Simulation summary

We ran PBEsol on PdPt5Ge2Si (Amm2, no. 38) and found that its volume per atom is 14.8 Å³ per atom.
We ran r2SCAN on intermetallic CaSrAgGa (F-43m, no. 216) and found that its volume per atom is 27.1 Å³ per atom.
We ran MACE-MPA-0 (machine-learned potential) on SnSiGe2 (P-4m2) (at 1 GPa) and found that its volume per atom is 24.6 Å³ per atom.
When intermetallic AuPt2Zn (I-4m2, no. 119) (-3% biaxial strain in the (001) plane) is calculated with HSE06, the volume per atom is 15.2 Å³ per atom.